Computed values

OFR2 run on monoclinic Lu2Sc2HfN4 (space group Cm, no. 8) (remark: doubtful: it includes the strain energy of another functional's geometry) finished: energy of mixing from Sc4HfN4 and Lu4HfN4 in the I4/m structure = 14.52 meV/atom